DFT results

Calculations on phosphorus incorporated on the oxygen sublattice in sinoite (disilicon dinitride oxide) with DD-RSH-CAM (remark: a further charge may be stable; this method missed its lab check) yield a minimum stable charge q_min of -1 e. Calculations on zinc in an interstitial position in wurtzite cadmium selenide in No. 186 with DD-RSH-CAM (remark: a further charge may be stable; a lower state may be missing; this method missed its lab check) yield a minimum stable charge q_min of 0.00 e. With HSE06, we obtain for tantalum incorporated on the gallium sublattice in zinc-blende gallium phosphide a minimum stable charge q_min of -1 e. Calculations on ruthenium in an interstitial position in baddeleyite (zirconia) with DD-RSH-CAM (remark: a lower state may be missing; this method missed its lab check) yield a minimum stable charge q_min of -2 e. With DD-RSH-CAM, we obtain for interstitial P in YAG (Y3Al5O12) in Ia-3d (remark: a lower state may be missing; the guest may have taken a host atom's site; this method missed its lab check) a minimum stable charge q_min of -3 e. With HSE06, we obtain for boron in an interstitial position in cristobalite-like germanium diselenide in No. 122 (remark: a lower state may be missing; this method missed its lab check) a minimum stable charge q_min of -1 e. With r²SCAN with HSE06 band edges, we obtain for interstitial Cu in wurtzite BeO in P63mc (remark: a lower state may be missing; the carriers may be the host's own; a further charge may be stable) a minimum stable charge q_min of -1 e. With r²SCAN with HSE06 band edges, we obtain for platinum in an interstitial position in anatase (titanium dioxide) (remark: a lower state may be missing; a further charge may be stable) a minimum stable charge q_min of 2 e.